{"formula": "Hf2 Li4 N5 Sc1", "sg": "P21/c", "case": "neutral nitrogen monovacancy (VN)", "xc": "r2SCAN meta-GGA", "vacancy-induced change in total magnetic moment [μB]": 0.00}
{"formula": "Ni2Pt", "sg": "I41/amd", "case": "neutral Ni vacancy", "xc": "r2SCAN meta-GGA", "vacancy-induced change in total magnetic moment [μB]": -0.73}
{"formula": "Heusler Fe2VAl", "case": "neutral iron monovacancy (v_Fe)", "xc": "r2SCAN meta-GGA", "vacancy-induced change in total magnetic moment [μB]": 0.00}
{"formula": "lithium metavanadate (LiVO3)", "sg": "R-3", "case": "neutral oxygen monovacancy (v_O)", "xc": "r2SCAN+U", "vacancy-induced change in total magnetic moment [μB]": 2}
{"formula": "B4 Ga2 Mo2 Nb1", "sg": "Immm", "case": "neutral gallium monovacancy (VGa)", "xc": "r2SCAN meta-GGA", "vacancy-induced change in total magnetic moment [μB]": 0.00}
{"formula": "Li10Co(AsO4)4", "sg": "Pm", "case": "neutral O vacancy", "xc": "r2SCAN+U", "vacancy-induced change in total magnetic moment [μB]": 0.00}
{"formula": "LaYCo", "sg": "Immm", "case": "neutral Y vacancy", "xc": "r2SCAN meta-GGA", "vacancy-induced change in total magnetic moment [μB]": 3.49}
{"formula": "ordered Ge0.125Si0.875", "sg": "P-43m", "case": "neutral silicon monovacancy (VSi)", "xc": "r2SCAN meta-GGA", "vacancy-induced change in total magnetic moment [μB]": 0.00}
{"formula": "Al1 As2 Na1 Se2 Sr3", "sg": "P2/m", "case": "neutral selenium monovacancy (VSe)", "xc": "r2SCAN+rVV10", "vacancy-induced change in total magnetic moment [μB]": 0.00}
{"formula": "Ga3 Ir2 O12 Y3", "sg": "Ia-3d", "case": "neutral gallium monovacancy (VGa)", "xc": "r2SCAN meta-GGA", "vacancy-induced change in total magnetic moment [μB]": 3}
{"formula": "As1 Cs1 Cu1 Rb1", "sg": "Pmn21", "case": "neutral copper monovacancy (VCu)", "xc": "r2SCAN meta-GGA", "vacancy-induced change in total magnetic moment [μB]": 0.00}
{"formula": "Sc8SbO4(AsO4)7", "sg": "I-42m", "case": "neutral O vacancy", "xc": "r2SCAN meta-GGA", "vacancy-induced change in total magnetic moment [μB]": 0.00}
{"formula": "Ge3 K2 Sr14 Te9", "sg": "P2", "case": "neutral tellurium monovacancy (VTe)", "xc": "r2SCAN+rVV10", "vacancy-induced change in total magnetic moment [μB]": 0.00}
{"formula": "O4 Pb1 Zr1", "sg": "P2/c", "case": "neutral oxygen monovacancy (VO)", "xc": "r2SCAN meta-GGA", "vacancy-induced change in total magnetic moment [μB]": 0.00}
{"formula": "Ag1 Ga2 Zr7", "sg": "P4/mmm", "case": "neutral gallium monovacancy (VGa)", "xc": "DFT (PBEsol)", "vacancy-induced change in total magnetic moment [μB]": 0.00}
{"formula": "As1 Br2 La8 Lu1 S8 Sb1 Sc7 Se12", "sg": "P1", "case": "neutral bromine monovacancy (VBr)", "xc": "r2SCAN meta-GGA", "vacancy-induced change in total magnetic moment [μB]": 1}